Calculated properties

We ran r2SCAN+rVV10 on Cu on Sb's site in orthorhombic Sb2Se3 (Pnma) (on the 4c site with 5 Se neighbours at a mean 2.84 Å) (remark: the spin is unsure; a lower state may be missing) and found that its unpaired-spin count for q = -4 is 0.0.
When the first transition state in the aqueous cleavage of the Si-Si bond of SiHF2-SiH3 (a cluster model of silicon) by HF2⁻ with NH4⁺ (3 further explicit waters, etchant at 1 mol/L, its parts already together, associative path; at this point: Si-F forms) is calculated with B3LYP-D4/C-PCM, the interatomic distance r(Si-Si) for the bond to the departing group is 2.338 Å, the magnitude of the unstable-mode frequency is 57 cm^-1, the Si-F distance (forming bond) is 2.244 Å and the attack angle relative to the bond to the leaving group is 80 °.